1. magnesium cadmium zinc telluride MgCd$_{2}$Zn$_{4}$Te$_{7}$ (space group R3m, no. 160): HSE06 hybrid DFT formation enthalpy -0.65 eV/atom
2. HfPd$_{6}$Sn intermetallic (space group P4/mmm, no. 123): DFT-LDA (remark: doubtful: it includes the strain energy of another functional's geometry) formation enthalpy -0.73 eV/atom
3. Pt$_{8}$Al intermetallic (space group I4/mmm, no. 139): SCAN (remark: doubtful: it includes the strain energy of another functional's geometry) formation enthalpy -0.39 eV/atom
4. Pd$_{2}$CuSn$_{4}$ intermetallic (space group C2/m, no. 12): DFT (PBEsol) formation enthalpy -0.31 eV/atom
5. Ge$_{9}$C (space group I$\bar{4}$, no. 82): AM05 formation enthalpy 0.18 eV/atom
6. lutetium scandium silicide LuScSi$_{2}$ (space group Amm2, no. 38): PET-OMat-S (machine-learned potential) formation enthalpy -0.80 eV/atom
7. CoSnBi intermetallic (space group R$\bar{3}$m, no. 166): HSE06+D3(BJ) formation enthalpy 0.16 eV/atom
8. CoNi$_{2}$Ga$_{3}$ intermetallic (space group P4/mmm, no. 123): r2SCAN meta-GGA formation enthalpy -0.31 eV/atom